DFT results

Al2 Ga1 Ni4 Y1 (11-20) (space group R-3m), 6.0 Å thick film; DFT (PBEsol); surface energy 1.75 J/m2
Pt1 Se4 Sn1, 2D sheet; rSCAN; electron affinity 4.81 eV
Cu2HfSe3 (space group P21/m), sheet, 2 layers; rVV10; ionization energy 4.92 eV
Pb1 S1 Se2 Sn2 (space group I4/mmm); DFT (PBEsol); shear modulus (Hill average) 29.25 GPa; Young's modulus (Hill average) 74.97 GPa; elastic constant C11 95.06 GPa; elastic constant C12 63.69 GPa; elastic constant C13 12.99 GPa; elastic constant C33 145.0 GPa